Computed values

Within DFT-HSE06, NaCaMoF₆ [P3̄1c] is found to have a calculated energy band gap of 4.57 eV.
Cs₂Cu₂Sb₂Se₅ [P1̄] was studied in r2SCAN+rVV10, where its mean Cs Bader volume equals 38.3 Å³, its mean Cu Bader volume equals 13.8 Å³, its mean Sb Bader volume equals 26.8 Å³ and its mean Se Bader volume equals 34.8 Å³.
C₁₉H₁₅OP [P1̄] was studied in r2SCAN+rVV10, where its electron occupation of the 2p subshell per carbon atom equals 2.9, its DOS-weighted average of E − E_VBM over occupied C 2p states equals -4.85 eV, its electron occupation of the 1s subshell per hydrogen atom equals 0.7, its DOS-weighted average of E − E_VBM over occupied H 1s states equals -5.98 eV, its electron occupation of the 3p subshell per phosphorus atom equals 2.8 and its DOS-weighted average of E − E_VBM over occupied P 3p states equals -2.80 eV.
Pd₉AuIn₂ [P4/mmm] was studied in DFT-r2SCAN, where its mean Pd Bader volume equals 15.9 Å³, its mean Au Bader volume equals 17.4 Å³ and its mean In Bader volume equals 14.4 Å³.
Within DFT-r2SCAN, LaYC₄ [C2/m] is found to have a resistivity × MFP, worst axis of 15.5 ×10⁻¹⁶ Ω m².
Within r2SCAN+rVV10, Cs₈OI₃Br₃ [R3̄m] is found to have a closest Cs–O contact distance of 2.92 Å, a closest Cs–Br contact distance of 3.57 Å and a closest Cs–I contact distance of 3.76 Å.
ZrInAl₂ [P4/mmm] was studied in DFT-r2SCAN, where its V_zz at the Zr nucleus equals -1.75 ×10²¹ V/m², its asymmetry parameter of the electric field gradient at Zr equals 0.00, its magnitude of the Zr quadrupole coupling constant equals 7.45 MHz, its Zr NQR frequency ν_NQR (highest line) equals 2.24 MHz, its V_zz at the In nucleus equals 9.39 ×10²¹ V/m² and its asymmetry parameter of the electric field gradient at In equals 0.00.
Mg₆InSn₅ [Immm] was studied in DFT-r2SCAN, where its interband contribution to ε_2 at 3 eV equals 15 and its interband contribution to ε_2 at 5 eV equals 2.1.